When lithium neptunium hafnium oxide (Li2NpHfO6) [P2_1/c, #14] is calculated with r²SCAN shifted to the HSE06 gap, the long-wavelength index of refraction is 2.09, the high-frequency relative permittivity is 4.38, the index of refraction at 589 nm is 2.15, the optical anisotropy Δn in the long-wavelength limit is 0.020, the Δn(589 nm) is 0.022 and the Abbe value is 26.